DFT results

Crystal & Space group & Case & Method & Remark & Result \\
\hline
ZnSbAs2 & Cm & - & HISS & doubtful & average Fermi velocity 9.146 10⁵ m/s \\
InGaNBi & P3m1 & - & rMS-RPBEl & doubtful & average Fermi velocity 7.739 10⁵ m/s \\
CdZn$_2$Ga & P4/mmm & lattice parameters set to AuZn$_2$Ga values & vdW-DF3-opt1 & doubtful & average Fermi velocity 12.47 10⁵ m/s \\
ZrZnAl$_2$ & P4/mmm & - & LDA & doubtful & average Fermi velocity 8.184 10⁵ m/s \\
HfIrRh$_2$ & P4/mmm & - & r²SCAN & - & average Fermi velocity 4.763 10⁵ m/s; direction-averaged Drude plasma frequency 6.195 eV; ħω_p,ab 5.992 eV; Drude plasma energy ħω_p along the c axis 6.583 eV; orientationally averaged ρλ figure of merit 7.713 10⁻¹⁶ Ω m²; ab-plane ρ × λ 8.226 10⁻¹⁶ Ω m² \\
ZrAuLi & I4mm & lattice parameters set to ZrAuCu values & LDA & - & average Fermi velocity 2.054 10⁵ m/s \\
MgLaY & I4mm & - & PBEsol & - & average Fermi velocity 2.345 10⁵ m/s; G$_{VRH}$ 19.61 GPa; Young's modulus E in the Hill approximation 50.15 GPa; elastic stiffness c11 58.79 GPa; elastic stiffness c12 20.78 GPa; elastic stiffness c13 34.81 GPa \\
Ba2AgCu & P4/mmm & - & r²SCAN & doubtful & average Fermi velocity 4.010 10⁵ m/s \\
YGaSi$_2$ & P4/mmm & - & MS-B86bl & doubtful & average Fermi velocity 7.662 10⁵ m/s \\
L12 TiPd$_3$ & - & (111) plane strained biaxially by -0.75% & AM05 & - & average Fermi velocity 2.016 10⁵ m/s \\
Y$_2$NiMg & P4/mmm & lattice parameters set to Y$_2$NiZn values & LDA (VWN)+SOC & doubtful & average Fermi velocity 3.774 10⁵ m/s \\
CuSe & Pmmn & - & LAK & doubtful & average Fermi velocity 5.124 10⁵ m/s \\
LuAlSn & P-6m2 & - & r²SCAN & doubtful & average Fermi velocity 6.510 10⁵ m/s \\
TiNbAl$_2$ & Fm-3m & lattice parameters set to TiNbRu$_2$ values & LDA & - & average Fermi velocity 3.707 10⁵ m/s \\
Mn2NiSn & F-43m & - & PBEsol & not the ground state & average Fermi velocity 1.271 10⁵ m/s; degree of spin polarisation around E$_F$ 68.31 %; largest single-site spin moment (m$_{max}$) 2.953 Bohr magnetons \\
CaAg$_2$In & Fm-3m & - & LDA (VWN) & doubtful & average Fermi velocity 8.113 10⁵ m/s \\
AuCu I & - & -0.8% axial strain in the [001] direction & PBEsol & doubtful & average Fermi velocity 9.421 10⁵ m/s \\
IrGe$_2$ & Fm-3m & - & r2SCAN+rVV10 & doubtful & average Fermi velocity 7.504 10⁵ m/s \\
Y$_2$NiZn & P4/mmm & - & rMS-RPBEl & doubtful & average Fermi velocity 4.185 10⁵ m/s \\
AgZn$_3$ & I4/mmm & - & PBEsol & doubtful & average Fermi velocity 10.30 10⁵ m/s \\
Sc$_2$AuIn & P4/mmm & at p = 2 GPa & r²SCAN & doubtful & average Fermi velocity 3.836 10⁵ m/s \\
AgIn$_2$Sb & Cm & - & LDA & doubtful & average Fermi velocity 8.056 10⁵ m/s \\
Li3Te & Pm-3m & on the lattice of Ag3Te & HSE06 & doubtful & average Fermi velocity 8.215 10⁵ m/s \\
ZnAg & P4/nmm & - & PBEsol & doubtful & average Fermi velocity 11.34 10⁵ m/s \\
LaAlGe & P-6m2 & - & AM05+SOC & doubtful & average Fermi velocity 3.316 10⁵ m/s \\
Ba$_2$SrNa & F-43m & lattice parameters set to Ba$_2$SrCa values & AM05+SOC & doubtful & average Fermi velocity 2.399 10⁵ m/s \\
1T-SiTe$_2$ & - & under uniaxial strain of +2% in the [11-20] direction, other dimensions fixed & r2SCAN+D3(BJ) & - & average Fermi velocity 4.750 10⁵ m/s; elastic strain energy 2.792 meV/atom; σ (uniaxial, tension positive) 1.595 GPa \\
MgGa$_2$ & P6/mmm & - & r2SCAN-L & doubtful & average Fermi velocity 11.94 10⁵ m/s \\
Pt$_2$MgGa & P4/mmm & - & AM05 & doubtful & average Fermi velocity 7.411 10⁵ m/s \\
AuCu$_2$Ag & Pmmm & - & optB88-vdW & - & average Fermi velocity 10.46 10⁵ m/s \\
MoAu & Cmme & lattice parameters set to NbAu values & PBEsol & - & average Fermi velocity 4.791 10⁵ m/s \\
L12 Pt$_3$Ag & Pm-3m & -1% axial strain in the [110] direction & optB86b-vdW & - & average Fermi velocity 4.183 10⁵ m/s; elastic strain energy 0.927 meV/atom; σ (uniaxial, tension positive) -1.939 GPa \\